compound, space group, system, method, remark, result
Si, Fd-3m, "Tl_Si at the 90° Shockley partial, Burgers vector 1/6⟨112⟩, line along ⟨110⟩, glide plane (111), core structure: glide set, with the double-period reconstruction, one defect per 15.4 Å of line", HSE06 on r²SCAN geometries, the same calculation in r2SCAN missed its lab check, "dislocation binding energy for a Fermi level 0.09 eV above the valence band maximum, positive if attractive 0.80 eV; dislocation binding energy for a Fermi level 0.97 eV above the valence band maximum, positive if attractive 0.79 eV"
InP, F-43m, "Cu substituting for In at the In core of a 30° Shockley partial, Burgers vector 1/6⟨112⟩, line along ⟨110⟩, glide plane (111), core structure: glide set, with its core atoms paired along the line, one defect per 16.7 Å of line", HSE06 on r²SCAN geometries, the same calculation in r2SCAN missed its lab check in Si, "defect–dislocation binding energy (>0 attractive), Fermi level 65% up the band gap, core charge 0, bulk charge -2 1.51 eV; E_b to the dislocation (q = 0, E_b > 0 attractive) 2.41 eV"
AlAs, F-43m, "Zn_Al substitutional defect at a 30° Shockley partial with As core, Burgers vector 1/6⟨112⟩, line along ⟨110⟩, glide plane (111), core structure: glide set, with its core atoms paired along the line, one defect per 16.1 Å of line", dielectric-dependent r²SCAN hybrid on r²SCAN geometries, "the same calculation in r2SCAN missed its lab check in Si; includes the potential of a charged line, which depends on the cell", "E_b to the dislocation (q = -1, E_b > 0 attractive) 0.41 eV"
GaAs, F-43m, "Zn on Ga's site at the As core of the perfect 60° dislocation, Burgers vector 1/2⟨110⟩, line along ⟨110⟩, glide plane (111), core structure: glide set, with a 5/7 ring and a single period, one defect per 16.0 Å of line", r²SCAN, "this method missed its lab check in Si; includes the potential of a charged line, which depends on the cell", "dislocation binding energy for a Fermi level 0.16 eV above the valence band maximum, positive if attractive 0.67 eV; dislocation binding energy for a Fermi level 0.72 eV above the valence band maximum, positive if attractive 0.26 eV"
Nb, Im-3m, "Ta_Nb at the 71° mixed 1/2⟨111⟩ dislocation, b = 1/2⟨111⟩, line direction ⟨111⟩, slip plane (110), defect spacing of 8.5 Å along the line", RPBE on PBEsol geometries, "the same calculation in r2SCAN missed its lab check in other metals; only the best place tried, as it's hardly bound or is repelled", binding energy to the dislocation (positive = attractive) -0.01 eV
Pd, Fm-3m, "Ir_Pd at the 1/2⟨110⟩ edge dislocation, b = 1/2⟨110⟩, line direction ⟨112⟩, slip plane (111), defect spacing of 9.5 Å along the line", RPBE on PBEsol geometries, "the same calculation in r2SCAN missed its lab check in other metals; only the best place tried, as it's hardly bound or is repelled", binding energy to the dislocation (positive = attractive) 0.05 eV
SiC, P6₃mc, "interstitial O atom at an edge-type threading dislocation (a-type), 4H stacking, [0001] line with b = 1/3⟨11-20⟩, glide on (1-100), lowest-energy reconstruction found for the core, single defect per 10.1 Å length of dislocation", HSE06 on r²SCAN geometries, "the same calculation in r2SCAN missed its lab check in Si; the clean core has a lower form, which was corrected for; may not be converged with the cell's size; a better reconstructed core would probably bind less", "defect–dislocation binding energy at midgap E_F, q = +1 at the core and q = 0 in the bulk, positive for attraction 6.64 eV; E_b to the dislocation (q = 0, E_b > 0 attractive) 6.46 eV"
Ge, Fd-3m, "30° Shockley partial dislocation with an C interstitial, Burgers vector 1/6⟨112⟩, line along ⟨110⟩, glide plane (111), core structure: glide set, with its core atoms paired along the line, one defect per 16.1 Å of line", HSE06 on r²SCAN geometries, the same calculation in r2SCAN missed its lab check in Si; an electronic state is unsure, "defect–dislocation binding energy at midgap E_F, q = -1 at the core and q = 0 in the bulk, positive for attraction 1.69 eV; E_b to the dislocation (q = 0, E_b > 0 attractive) 1.64 eV"
W, Im-3m, "Cu on W's site at the ⟨100⟩ edge dislocation, Burgers vector ⟨100⟩, line along ⟨011⟩, glide plane (011), one defect per 8.9 Å of line", GGA-PBEsol, the same calculation in r2SCAN missed its lab check, binding energy to the dislocation (positive = attractive) 2.15 eV